Compound & System & Theory & Remark & Arrhenius activation energy at 250 °C, relative to the adsorbed state [eV] & log k (base 10, k in s⁻¹) for the surface reaction from the adsorbed state at 250 °C & Decadic logarithm of the reverse reaction rate constant, k in s⁻¹, at 250 °C & log10 γ (γ = reaction probability per collision) at 250 °C \\
\hline
a-SiO₂ with a surface OH coverage of 4.1 per nm² & reaction O-H* + HfCl4 → O-HfCl3* + HCl at a full inhibitor layer of butanoic acid (bound by nPrCOOH + OH* → C4H7O2* + H2O; 3.4 per nm²), less one molecule per cell,, 1.45 nm² slab cell, gas phase at 10 Pa & transition-state theory on ωB97M-V//r2SCAN+rVV10 & not checked against measurements; an unconfirmed saddle; one patch of a glass that a learned potential made; the slab has a lower form; with estimated vibrations & 0.86 & 4.8 & 12.2 & 0.0 \\